Cl4 F2 K2 Te1 (space group I4/mmm) | SevenNet-l3i5 (machine-learned potential) | cell volume per atom 27 Å^3/atom
triclinic C8H24Cl2AgN4O8 (space group #2) | r²SCAN+rVV10 | cell volume per atom 9 Å^3/atom